r²SCAN+rVV10 run on FORh (space group Pmmn) finished: hole density of states mass = 1.1 m_e, effective density of valence states at 300 K = 2.9e+19 per cm³, distance to the next valence band = 0.78 eV
r²SCAN+rVV10 run on Ge2SiAs3 (space group C2/m) finished: hole density of states mass = 1.2 m_e, effective density of valence states at 300 K = 3.5e+19 per cm³, distance to the next valence band = 0.36 eV
r²SCAN+rVV10 run on ordered SnSe₀.₅S₁.₅ (space group Pm) finished: hole density of states mass = 1.9 m_e, effective density of valence states at 300 K = 6.4e+19 per cm³, distance to the next valence band = 0.10 eV
r²SCAN+rVV10 run on BrClS₂Y₂ (space group Pmm2) finished: hole density of states mass = 1.9 m_e, effective density of valence states at 300 K = 6.4e+19 per cm³, distance to the next valence band = 0.02 eV